Simulation summary

gas-phase ligand exchange between WH3(O)F and AlH3 to form WH4(O) and AlH2F by ωB97X-D3(BJ) => new W–H bond length in the first product 1.78 Å, Mayer's bond order for the new tungsten-hydrogen bond in the first-listed product 0.95, Hirshfeld stockholder charge on the first product's tungsten atom 0.59 e, Al-F bond length in the second product (bond formed by the reaction) 1.66 Å, Mayer bond order (MBO) of the newly formed Al–F bond in the second product 1.08, q_Hirshfeld(Al) in product 2 0.61 e
reactant complex of the gas-phase ligand exchange WH2Cp2 + BCl3 → WHCp2Cl + BHCl2, spin-zero state by ωB97X-D3(BJ) => W-H bond length (bond that breaks during the reaction) 1.81 Å, tungsten-hydrogen bond order from Mayer analysis for the bond that the reaction breaks 0.47, B-Cl bond length (bond that breaks during the reaction) 1.82 Å, boron-chlorine bond order from Mayer analysis for the bond that the reaction breaks 1.14, W–Cl separation for the bond created by the reaction 3.74 Å, Mayer bond order (MBO) of the W–Cl bond created during the reaction 0.04
gas-phase ligand exchange between WOF4 and SiH2Cl2 to form WH(O)F3 and SiHCl2F by ωB97X-D3(BJ) => new W–H bond length in the first product 1.71 Å, Mayer's bond order for the new tungsten-hydrogen bond in the first-listed product 0.94, Hirshfeld stockholder charge on the first product's tungsten atom 0.90 e, Si-F bond length in the second product (bond formed by the reaction) 1.59 Å, Mayer bond order (MBO) of the newly formed Si–F bond in the second product 1.15, q_Hirshfeld(Si) in product 2 0.43 e